HSE06 at r2SCAN's lattice predicts that a vacant Ga site complexed with a N-on-P substitution in GaP (trigonal C_3v center, charge q = -3) has an average N–Ga bond length (3 bonds of the defect N, 64-site supercell, single k-point) of 1.910 Å.
PBEsol at r2SCAN's lattice predicts that a N-on-As substitution complexed with a Mg-on-Ga substitution in GaAs (trigonal C_3v center, charge q = -1) has an average N–Ga bond length (3 bonds of the defect N, 64-site supercell, single k-point) of 2.019 Å and a bond length r(Mg–N) at the defect centre (64-site cell, one-point Brillouin-zone sampling) of 2.116 Å.